DFT results

We ran r²SCAN+U on FeKO7P2 (P21/c, monoclinic) and found that its formation energy is -2.41 eV per atom. We ran HSE06 hybrid DFT on CaPbSe2 (P4/mmm, tetragonal) and found that its bulk modulus in HSE06 is 51 GPa, its shear modulus in HSE06 is 30 GPa and its Young's modulus in HSE06 is 76 GPa. We ran r2SCAN meta-GGA on the BeO3Sr2 (010) surface (Cmce, orthorhombic) and found that its surface energy is 0.71 J/m². When Cs3OBr (P63/mmc) is calculated with r2SCAN meta-GGA, the volume is 37.9 Å³ per atom.